Computed values

When a surface Hf atom (bonded to 6 O, and to N of the adsorbate; 3.2 Å below the adsorbate-free surface's top heavy atom) beside intact adsorbed pyridine on amorphous HfO2 with a surface OH density of 6.7 nm⁻² (θ = 0.84 nm⁻²) is calculated with PBEsol ΔSCF on r2SCAN+rVV10 geometries (remark: its lab check passed, but had no case like this; one small patch, and a learned potential made the glass; less sure for a transition metal in a compound), the ΔE_B(Hf 4f7/2) relative to the substrate line is 0.23 eV.